## Nb2SnPtS8 (Pm), sheet, thickness 1 layer
optB88-vdW results
N(E) within ~0.2 eV of E_F: 0.343 states/eV per atom